[DFT-r2SCAN] Ba2PtZrO6 [Fm-3m]: bulk over shear modulus = 1.80, longitudinal sound speed = 6.21 km/s, transverse sound speed = 3.51 km/s, mean sound speed = 3.90 km/s, Debye temperature = 484 K, minimum lattice thermal conductivity = 1.3 W/(m K)
[r2SCAN+rVV10] CdBr2·2H2O [C2/m]: field gradient Vzz (H) = 3.93 ×10²¹ V/m², field gradient's asymmetry (H) = 0.14, quadrupole coupling size (H) = 0.272 MHz, highest NQR line (H) = 0.213 MHz, field gradient Vzz (Br) = -11.8 ×10²¹ V/m², field gradient's asymmetry (Br) = 0.52
[r2SCAN+rVV10 shifted to the HSE06 gap] CsK2InBr4 [P2/m]: refractive index at 589 nm (nearly perpendicular to the bc plane) = 1.84, refractive index at 589 nm (along b) = 1.84, refractive index at 589 nm (at 7° from c) = 1.85
[r2SCAN+U] YMnGeO5 [P-1]: field gradient Vzz (Y) = -9.31 ×10²¹ V/m², field gradient's asymmetry (Y) = 0.45, field gradient Vzz (Ge) = -5.21 ×10²¹ V/m², field gradient's asymmetry (Ge) = 0.65, quadrupole coupling size (Ge) = 24.7 MHz, highest NQR line (Ge) = 3.97 MHz